Formula & Symmetry & Case & Theory & Barrier for electrons from GaAs by HSE06 [eV] & Barrier for holes from GaAs by HSE06 [eV] & Limiting barrier from GaAs by HSE06 [eV] \\
\hline
beta-Ga2O3 & C2/m & (100) surface, against: GaAs & band alignment (HSE06, as a correction to r²SCAN+rVV10) & 0.02 & 2.78 & 0.02 \\
(011)-oriented monoclinic Tl2SnCl4F2 surface & C2/m & against: GaAs & band alignment (HSE06, as a correction to r²SCAN+rVV10) & 0.32 & 2.21 & 0.32 \\
LiBiCdCl6 & P312 & (0001) surface, against: GaAs & band alignment (HSE06, as a correction to r²SCAN+rVV10) & -0.80 & 3.23 & -0.80 \\